- ScGaInAlO<sub>6</sub> (space group Cm): DFT (PBEsol) E<sub>mix</sub> (ref. Sc<sub>2</sub>InAlO<sub>6</sub> and Ga<sub>2</sub>InAlO<sub>6</sub>, both Cm) -53.15 meV atom⁻¹